r²SCAN+rVV10 gives Na3Cu8Se8 in P-3m1 a formation energy of -0.5 eV/atom.

r2SCAN meta-GGA gives HfSiP2N6 in C2/c a formation energy of -1.0 eV/atom.

r²SCAN+U+rVV10 gives WOF3 in C2 a formation energy of -2.5 eV/atom.

r²SCAN+rVV10 gives Ba2CuO2Br2 in P21/m a formation energy of -2.1 eV/atom.

r2SCAN meta-GGA gives CeMoSi in Pmmn a formation energy of -0.5 eV/atom.

HSEsol gives AgCuB2S4 in Pc a formation energy of -0.4 eV/atom.

r2SCAN meta-GGA gives SrBe2N2 in P4/mbm a formation energy of -1.2 eV/atom.

r2SCAN meta-GGA predicts that BeHfO3 in R-3c has a formation energy of -3.3 eV/atom.